{"formula": "SrMgCuSb2", "sg": "P3m1", "case": "antimony-site germanium (Ge_Sb) (next to 1 Cu and 3 Mg), substituted fraction x = 1/12", "xc": "PBEsol", "energy of substitution [eV]": 0.98}